formula & space group & method & result \\
\hline
TeSe$_{3}$O & No. 1 & DD-r2SCANH with spin-orbit coupling & excess of the least direct gap over the band gap by DD-r2SCANH 0.28 eV \\
Fe3Ni3B2 & P21 & r2SCAN & density 7.88 g/cm³; energy above competing phases 66 meV/atom; cohesive energy 5.21 eV/atom; states at Fermi level 0.56 per eV per atom \\
Nb$_{7}$Zr$_{8}$HfC$_{16}$ & No. 2 & r2SCAN & density 7.47 g/cm³; energy above competing phases 0 meV/atom; cohesive energy 7.71 eV/atom; states at Fermi level 0.28 per eV per atom \\
Zn$_{10}$Rh$_{18}$CrB$_{8}$ & No. 127 & r2SCAN & largest atomic moment 2.88 μB; magnetisation 0.00 T; size of the spin polarisation at Fermi level 0.00 %; lead of parallel spins over the best other order -101 meV per magnetic atom \\
TiN$_{4}$O$_{12}$(10$\bar{1}$) & No. 14 & r2SCAN+rVV10 & surface energy 0.16 J/m² \\
A15 Ta$_{3}$Sb(210) & - & r2SCAN & surface energy 2.27 J/m² \\
Y$_{4}$SbS$_{2}$(023) & No. 63 & r2SCAN+rVV10 & work function 3.07 eV \\
trirutile VTa$_{2}$O$_{6}$ & - & PBEsol & largest atomic moment 1.77 μB; magnetisation 0.00 T; lead of parallel spins over the best other order -50 meV per magnetic atom \\
VMgO$_{2}$ & No. 141 & r2SCAN+U & bulk modulus 177 GPa \\
Zr$_{16}$Bi$_{15}$SbO$_{56}$ & No. 166 & HSE06 & theoretical band gap with spin-orbit coupling 2.83 eV \\
AlTi$_{3}$C$_{2}$ MAX phase(10$\bar{1}$0) & - & r2SCAN & surface energy 2.14 J/m² \\
Ti$_{2}$AlO$_{5}$(110) & No. 63 & r2SCAN & surface energy 0.95 J/m² \\